DFT results

| Compound | Symmetry | System | Method | Result |
|---|---|---|---|---|
| VNi2 | Immm | on the lattice of VPt2 | PBEsol | avg. NN distance r_NN 2.689 angstrom; mean bond length between the Ni site and its 12 nearest neighbours 2.717 angstrom |
| HfMoN2 | P-6m2, no. 187 | at the lattice parameters of HfNbN2 | PBEsol | avg. NN distance r_NN 2.202 angstrom; mean bond length between the Mo site and its 6 nearest neighbours 2.181 angstrom |
| Ti3CN2 | P-3m1 | on the lattice of Hf3CN2 | r²SCAN | avg. NN distance r_NN 2.252 angstrom; mean bond length between the Ti site and its 6 nearest neighbours 2.285 angstrom |
| ω-Ti | - | +2.25% shear deformation between [11-20] and [0001] | PBEsol | avg. NN distance r_NN 2.671 angstrom; shortest Ti–X distance (X in the first shell) 2.607 angstrom; longest Ti–neighbour distance in the first coordination sphere 2.983 angstrom |
| ScAgSe2 | P-3m1 | +1.5% biaxial strain in the (0001) plane, other dimensions held | PBEsol | avg. NN distance r_NN 2.754 angstrom; shortest Sc–X distance (X in the first shell) 2.729 angstrom; longest Sc–neighbour distance in the first coordination sphere 2.729 angstrom |
| β1-Cu3Al | Fm-3m | +2.4% biaxial strain in the (001) plane, other dimensions held | PBEsol | avg. NN distance r_NN 2.538 angstrom; shortest Cu–X distance (X in the first shell) 2.538 angstrom; longest Cu–neighbour distance in the first coordination sphere 2.538 angstrom |
| spinel Mg2O4Si | - | +2.4% strain along [001], no Poisson relaxation | PBEsol | avg. NN distance r_NN 1.792 angstrom; shortest Si–X distance (X in the first shell) 1.681 angstrom; longest Si–neighbour distance in the first coordination sphere 1.681 angstrom |
| TaAl3 | Cmmm | on the lattice of TaW3 | PBEsol | avg. NN distance r_NN 2.734 angstrom; mean bond length between the Al site and its 8 nearest neighbours 2.759 angstrom |